Si substituting for Mo at the coincidence interface of tetragonal MoSi2(110) with bcc Ta(110), one antisite atom per 1.06 nm², matched at 3:7 surface cells, rotated by 24.7°, Ta strained by 1.4% and -3.1% | DFT (r2SCAN) (remark: not checked against measurements; an idealized interface, with no sites tried inside the Ta; the conductor would break within itself first) | free-surface segregation energy from a substitutional site in bulk MoSi2 (negative if bound) (antisite atom on the MoSi2 fracture surface) -4.88 eV
Si substituting for Mo at the coincidence interface of tetragonal MoSi2(110) with Si-terminated 3C-SiC(111), one antisite atom per 0.71 nm², matched at 4:9 surface cells, rotated by 0.1°, SiC strained by -2% and -2.3% | DFT (r2SCAN) (remark: not checked against measurements; an idealized interface, with no sites tried inside the SiC) | free-surface segregation energy from a substitutional site in bulk MoSi2 (negative if bound) (antisite atom on the MoSi2 fracture surface) -4.74 eV